First-principles data

* Pb2SnTiO6 (#160), +2% (0001) biaxial strain, out-of-plane dimension fixed: HSE calculated lowest direct band-gap energy E_dir 3.822 eV
* HfZrO4 (Pc), +1.6% uniaxial strain along [010]: HSE06@PBE calculated lowest direct band-gap energy E_dir 6.255 eV